Calculated properties

- PuSi₂ (Cmmm, No. 65): MS1 (remark: doubtful: the average over energy may be far from the value at the Fermi level itself, and can even change the other way) density of electronic states g(E) within roughly 0.4 eV on either side of the Fermi level 1.607 states/eV per atom